According to r2SCAN meta-GGA, orthorhombic In4Rh2LaBa (space group Amm2) has an absorption cross section per unit volume of a small sphere in water from 400 to 700 nm of 15 μm²/μm³ and an absorption cross section per unit volume of a small sphere in water from 700 to 1350 nm of 6.8 μm²/μm³. According to r2SCAN meta-GGA, BaNi3Ag2 (space group P6/mmm) has an absorption cross section per unit volume of a small sphere in water from 400 to 700 nm of 19 μm²/μm³ and an absorption cross section per unit volume of a small sphere in water from 700 to 1350 nm of 5.0 μm²/μm³. At the r2SCAN+rVV10 level, monoclinic Bi5Ga2Sr4 (space group P2/m) shows an absorption cross section per unit volume of a small sphere in water from 400 to 700 nm of 15 μm²/μm³ and an absorption cross section per unit volume of a small sphere in water from 700 to 1350 nm of 8.6 μm²/μm³. According to r2SCAN meta-GGA, Sc8C3NS3 (space group R-3m) has an absorption cross section per unit volume of a small sphere in water from 400 to 700 nm of 12 μm²/μm³ and an absorption cross section per unit volume of a small sphere in water from 700 to 1350 nm of 7.6 μm²/μm³. According to r2SCAN meta-GGA, tetragonal RuNi2ScB (space group P4/mmm) has an absorption cross section per unit volume of a small sphere in water from 400 to 700 nm of 12 μm²/μm³ and an absorption cross section per unit volume of a small sphere in water from 700 to 1350 nm of 3.7 μm²/μm³. According to r2SCAN meta-GGA, rock-salt YSe (space group Fm-3m) has an absorption cross section per unit volume of a small sphere in water from 400 to 700 nm of 56 μm²/μm³ and an absorption cross section per unit volume of a small sphere in water from 700 to 1350 nm of 4.0 μm²/μm³. At the r2SCAN+rVV10 level, In2HfS3 (space group P21/m) shows an absorption cross section per unit volume of a small sphere in water from 400 to 700 nm of 9.7 μm²/μm³ and an absorption cross section per unit volume of a small sphere in water from 700 to 1350 nm of 1.4 μm²/μm³. According to r2SCAN meta-GGA, tetragonal Al5ZnTi4 (space group P4/m) has an absorption cross section per unit volume of a small sphere in water from 400 to 700 nm of 16 μm²/μm³ and an absorption cross section per unit volume of a small sphere in water from 700 to 1350 nm of 5.1 μm²/μm³.